DFT results

tetragonal Al2TiLaO6 (No. 123) by SCAN → net magnetic moment 0.10 μB per atom
La2Pd4GaAl3 (P-4m2), -3.6% uniaxial strain along [001], other dimensions held by LDA+SOC → calculated band gap 0.00 eV
trigonal Y2Se3 (No. 164) by GW (G₀W₀@PBEsol) → onset of strong absorption (10 per μm) 2.912 eV, reflectance at 589 nm 26.55 %, refractive index at 589 nm 3.126, extinction coefficient at 589 nm 0.000, refractive index at 193 nm 2.207, extinction coefficient at 193 nm 2.176
AgInAl2Te4 (I-4) by r2SCAN (remark: doubtful: it relaxed to a cell whose proportions differ from the given one's by over 8%) → formation energy -0.34 eV per atom
monoclinic Pb8Te3SeH8 (No. 12) by PBEsol → formation energy 0.08 eV per atom
hexagonal Hf2CSe (No. 194), +0.8% biaxial strain in the (0001) plane by LDA → density of states within about 0.2 eV of the Fermi level 0.177 states/eV per atom
triclinic AlAg7 (No. 2) by r2SCAN → lattice constant a 4.998 Å, lattice constant b 5.004 Å, lattice constant c 5.772 Å, density 9.556 g/cm³, mean distance to the nearest neighbour 2.839 Å
tetragonal BiSnLi8Ba4As6 (No. 121) by r2SCAN (remark: doubtful: two programs disagree under PBEsol) → lattice constant c 22.77 Å
Co3Ni2 (P4/mmm) by r2SCAN → formation energy -0.02 eV per atom
triclinic Ti2Hg3Rb2S8 (No. 2) by r2SCAN (remark: doubtful) → mean electron effective mass 2.19 electron masses
rhombohedral NiCo4Ru2 (No. 160) by MACE-MPA-0 (machine-learned potential) → elastic constant C44 110.5 GPa, Poisson's ratio (Hill average) 0.268, longitudinal speed of sound in a polycrystal 6.282 km/s, transverse speed of sound in a polycrystal 3.536 km/s, elastic Debye temperature 511.2 K
monoclinic RuLaCa2O6 (No. 12) by SevenNet-0 (machine-learned potential) → shear modulus (Hill average) 33.71 GPa, Young's modulus (Hill average) 92.40 GPa, Poisson's ratio (Hill average) 0.371, longitudinal speed of sound in a polycrystal 5.807 km/s, transverse speed of sound in a polycrystal 2.633 km/s, elastic Debye temperature 364.9 K
tetragonal Ni9CoIn2 (No. 123) by MACE-MPA-0 (machine-learned potential) (remark: without LO-TO splitting) → highest zone-center phonon frequency 251 cm⁻¹
tetragonal CdPd5Sb (No. 123), on the lattice of Pd5InSb by revTPSS → density of states within about 0.2 eV of the Fermi level 0.360 states/eV per atom
monoclinic Cd6STeSe4 (No. 12) by PET-MAD-S 1.6 (machine-learned potential) → lowest optical phonon at the zone centre (negative if imaginary) 23.57 cm⁻¹
rhombohedral Ni2SSe2 (No. 166), at 3 GPa by r2SCAN+rVV10 → volume 15.4 Å³ per atom
SnCd4Te5 (R3m) by SevenNet-l3i5+D3(BJ) (machine-learned potential) → volume 36.4 Å³ per atom
NbP2 (C2/m), -3% biaxial strain in the (010) plane by PBEsol → calculated band gap 0.00 eV
tetragonal CuNi2Pd4Co (No. 99) by SevenNet-0 (machine-learned potential) → volume 13.5 Å³ per atom
orthorhombic PdSi2 (No. 58) by HSE06 → calculated band gap 0.00 eV
trigonal Mo2ZnMgN4 (No. 164), -3.6% uniaxial strain along [0001] by mTASK → calculated smallest direct gap 2.103 eV
AlAs2GaN4 (I-4) by PET-OMat-S (machine-learned potential) → lowest optical phonon at the zone centre (negative if imaginary) -381.2 cm⁻¹
orthorhombic Cd2Mg2S3Se (No. 35) by r2SCAN → elastic Debye temperature 253.4 K
BeZn4Se4Te (R3m) by PBEsol → formation energy -0.61 eV per atom
tetragonal Ga2Cu2Eu (No. 129) by r2SCAN (remark: without LO-TO splitting) → highest zone-center phonon frequency 206 cm⁻¹
hexagonal PtRu7 (No. 187) by WC → volume 13.7 Å³ per atom
tetragonal Zn2NiMn (No. 139), at 3 GPa by r2SCAN → longitudinal speed of sound in a polycrystal 5.062 km/s, transverse speed of sound in a polycrystal 2.550 km/s, elastic Debye temperature 367.4 K
trigonal VTi3S3Se5 (No. 156), +3% uniaxial strain along [1-100] by LDA → density of states within about 0.4 eV of the Fermi level 0.570 states/eV per atom, spin polarisation near the Fermi level -6.85 %, largest spin moment on one atom 0.557 μB
Fe2Rh4InGa (P4/mmm) by SevenNet-l3i5 (machine-learned potential) → bulk modulus 175 GPa
rhombohedral PdSrBr6 (No. 148) by SevenNet-l3i5 (machine-learned potential) → lowest optical phonon at the zone centre (negative if imaginary) 41.86 cm⁻¹
rhombohedral Ni5PdTe6Se2 (No. 160) by r2SCAN → lattice constant a 7.429 Å, lattice constant c 18.60 Å, density 7.416 g/cm³, mean distance to the nearest neighbour 2.465 Å, shortest distance from Ni to its first shell of neighbours 2.342 Å, longest distance from Ni to its first shell of neighbours 2.591 Å
orthorhombic Al4NAs3 (No. 38), at 2 GPa by r2SCAN → density of states within about 0.2 eV of the Fermi level 0.078 states/eV per atom